Computed values

PBE gives Cs₄SnPb₃I₁₂ (space group I4/m) an electron band mass of 0.19 m0.

PBEsol gives CdMg₃ZnTe₅ (space group Pm) an electron band mass of 0.13 m0.

LDA predicts that Si3GeSn2 (space group I-4m2) (remark: doubtful: the gap is so narrow that the bands may be inverted) has an electron band mass of 0.04 m0.

GLLB-SC predicts that Sn₃Se₄S₂ (space group P1̄) (remark: doubtful) has an electron band mass of 0.38 m0.

revPBE+D3(BJ) gives a sheet of In3Ga3Se4Te2 (space group Cm) (1 layer) an electron band mass of 0.18 m0.

PBE+D3(BJ) predicts that a freestanding sheet of tetradymite-type Sb₂SeTe₂ (2 layers thick) has an electron band mass of 0.09 m0.

PBEsol+D3(BJ) gives a sheet of MgZnI4 (space group P2/m) (1 layer) an electron band mass of 0.67 m0.

PBE gives InGaAl₂O₆ (space group Cm) an electron band mass of 0.29 m0.

PBEsol predicts that Rb₂SnBr₂Cl₄ (space group I4/mmm) has an electron band mass of 0.41 m0.

LDA+U predicts that BaSrHf₂O₆ (space group I4̄2m) has an electron band mass of 0.60 m0.

PBEsol gives Na₃In₂CoO₆ (space group C2/m) (remark: doubtful) an electron band mass of 4.03 m0.

PBE+D3(BJ) gives a freestanding sheet of WSSe (space group Imm2) (2 layers thick) (remark: doubtful) an electron band mass of 0.62 m0.